Simulation summary

EAM (force field) gives TiPd3Au2 (Cmmm) a bulk modulus of 156 GPa.

PET-MAD-S 1.6 (machine-learned potential) predicts that SnGaAu₂Sr (Imm2, no. 44) has a bulk modulus of 65 GPa.

PET-OMAD-S (machine-learned potential) predicts that AgScBaSe₃ (Cmcm, no. 63) has a bulk modulus of 51 GPa.

MACE-MPA-0 (machine-learned potential) predicts that Zn₂Ti₆C (P6̄2m, no. 189) has a bulk modulus of 125 GPa.

PET-MAD-S 1.6 (machine-learned potential) gives Zn₂Cd₂MgS₅ (R3m, no. 160) a bulk modulus of 64 GPa.

PET-OMat-S (machine-learned potential) gives Ru₂BaGeAs (I4mm, no. 107) a bulk modulus of 60 GPa.

DFT-PBEsol predicts that MgFeO4 (Pnc2) has a bulk modulus of 122 GPa.

DFT-PBEsol gives Cs₆H₄IBr (C2/m, no. 12) a bulk modulus of 9 GPa.